Computed values

Cd4Se3Te (Cm), Br substituting for Se (site 2 of 3), 1 in 12
functional: DFT (PBE)
remark: doubtful: it includes the strain energy of another functional's geometry
substitution energy: 0.46 eV

ordered Zr0.75Ti0.25C (Pm-3m, no. 221), boron-for-carbon substitution (B_C) (next to 6 Zr), sublattice concentration 1/16
functional: PET-OMAD-S (machine-learned potential)
substitution energy: 1.51 eV

Ru5Ir (R32, no. 155), copper-for-iridium substitution (Cu_Ir), sublattice concentration 1/4
functional: DFT (PBEsol)
substitution energy: 1.28 eV

InGa2SbBi2 (P3m1, no. 156), germanium-for-gallium substitution (Ge_Ga) (next to 4 Bi), sublattice concentration 1/8
functional: DFT-LDA
substitution energy: 0.73 eV

ScAl2P3 (P-6m2, no. 187), selenium-for-phosphorus substitution (Se_P) (next to 6 Al), sublattice concentration 1/12
functional: MS2
remark: doubtful: it includes the strain energy of another functional's geometry
substitution energy: -0.72 eV

ordered SnS0.5Te0.5 (R-3m, no. 166), selenium-for-sulfur substitution (Se_S), sublattice concentration 1/7
functional: DFT (PBE)
remark: doubtful: it includes the strain energy of another functional's geometry
substitution energy: -0.09 eV

Al3As2Sb (P3m1, no. 156), germanium-for-antimony substitution (Ge_Sb), sublattice concentration 1/4
functional: RPBE
remark: doubtful: it includes the strain energy of another functional's geometry
substitution energy: 0.70 eV

HfSnS3Se (P3m1), Br substituting for S (site 2 of 3), 1 in 12
functional: PET-OMat-S+D3(BJ) (machine-learned potential)
substitution energy: 0.17 eV

Se (P3_121, no. 152), chlorine substitutional (Cl_Se), -0.8% biaxial strain in the (0001) plane, 1/27 doping
functional: r2SCAN meta-GGA
remark: doubtful: it includes the strain energy of another functional's geometry
substitution energy: 0.32 eV

Cr3Si (Pm-3n), Al substituting for Si, 1 in 8
functional: PET-MAD-S 1.6 (machine-learned potential)
substitution energy: 1.13 eV

ordered Si0.5Ge0.25Sn0.25 (R3m, no. 160), arsenic-for-tin substitution (As_Sn), sublattice concentration 1/7
functional: r2SCAN meta-GGA
remark: doubtful
substitution energy: 0.07 eV

TiSb2 (I4/mcm, no. 140), tin-for-antimony substitution (Sn_Sb), sublattice concentration 1/16
functional: DFT-LDA
substitution energy: 0.21 eV

ordered Sn0.25Ge0.5Si0.25O2 (Cmm2, no. 35), bismuth-for-germanium substitution (Bi_Ge) (site 1 of 2), sublattice concentration 1/4
functional: DFT-LDA
remark: doubtful: it includes the strain energy of another functional's geometry
substitution energy: 4.18 eV

ThSc3As4 (Pm-3m, no. 221), lanthanum-for-thorium substitution (La_Th), sublattice concentration 1/4
functional: rev-vdW-DF2
remark: doubtful: it includes the strain energy of another functional's geometry
substitution energy: -0.12 eV

Pd6ZnPb (P4/mmm), Cd substituting for Pb, 1 in 4
functional: DFT (PBEsol)
substitution energy: 0.20 eV

Nb8N5 (Cmmm), Sb substituting for Nb (4-fold site), 1 in 16
functional: PET-OMAD-S (machine-learned potential)
substitution energy: 4.66 eV

PdNiSi2 (Pmn2_1, no. 31), cobalt-for-palladium substitution (Co_Pd), sublattice concentration 1/8
functional: r2SCAN meta-GGA
substitution energy: -0.15 eV

Hf2ZrTi2N5 (C2/m), Sn substituting for Ti, 1 in 6
functional: PET-MAD-S 1.6 (machine-learned potential)
substitution energy: 5.66 eV

Ti (Cmmm, no. 65), hafnium substitutional (Hf_Ti) (14-fold site), +3% biaxial strain in the (10-10) plane, 1/36 doping
functional: r2SCAN meta-GGA
substitution energy: -0.08 eV

ordered Ge0.7Si0.3 (Cm, no. 8), gallium-for-silicon substitution (Ga_Si) (site 2 of 3), sublattice concentration 1/9
functional: DFT (PBE)
substitution energy: 0.24 eV

TiGeSi (F222, no. 22), aluminum-for-germanium substitution (Al_Ge), sublattice concentration 1/12
functional: MACE-MPA-0 (machine-learned potential)
substitution energy: 0.03 eV

γ-Ge3N4 (Fd-3m), Sb substituting for Ge (4-fold site), 1 in 12
functional: DFT-LDA
remark: doubtful: it includes the strain energy of another functional's geometry
substitution energy: 3.46 eV

VRuN (I-4m2, no. 119), oxygen-for-nitrogen substitution (O_N) (next to 2 Ru and 4 V), sublattice concentration 1/10
functional: r2SCAN meta-GGA
substitution energy: -1.56 eV

ordered Al1.5Ga0.5O3 (Cm, no. 8), lead-for-aluminum substitution (Pb_Al) (site 1 of 3), sublattice concentration 1/9
functional: DFT (PBE)
remark: doubtful: it includes the strain energy of another functional's geometry
substitution energy: 6.94 eV

Na2SiO3 (Cmc2_1, no. 36), nitrogen-for-oxygen substitution (N_O) (4-fold site), sublattice concentration 1/18
functional: SevenNet-0 (machine-learned potential)
substitution energy: 5.00 eV

hcp Os, ruthenium substitutional (Ru_Os), sublattice concentration 1/36
functional: MACE-MPA-0 (machine-learned potential)
substitution energy: -0.02 eV

MnS (R-3m, no. 166), selenium-for-sulfur substitution (Se_S), sublattice concentration 1/14
functional: r2SCAN meta-GGA
remark: doubtful: it includes the strain energy of another functional's geometry
substitution energy: 0.49 eV

GeSi2N4 (Pm, no. 6), carbon-for-nitrogen substitution (C_N) (site 4 of 8), sublattice concentration 1/16
functional: PBE+D3(BJ)
remark: doubtful: it includes the strain energy of another functional's geometry
substitution energy: 3.60 eV

CoCuAl2 (P4/mmm, no. 123), zinc-for-aluminum substitution (Zn_Al), sublattice concentration 1/16
functional: PET-OMat-S (machine-learned potential)
substitution energy: 0.65 eV

TiW3C2N2 (P3m1, no. 156), boron-for-carbon substitution (B_C) (next to 6 W), sublattice concentration 1/8
functional: DFT (PBEsol)
substitution energy: -0.29 eV

ordered AlP0.5As0.5 (P-4m2, no. 115), titanium-for-aluminum substitution (Ti_Al) (next to 4 P), sublattice concentration 1/16
functional: PW91
remark: doubtful: it includes the strain energy of another functional's geometry
substitution energy: 0.93 eV

Sc3InGa2N6 (Cm, no. 8), carbon-for-nitrogen substitution (C_N) (next to 1 Ga and 5 Sc), sublattice concentration 1/12
functional: DFT (PBEsol)
substitution energy: 3.89 eV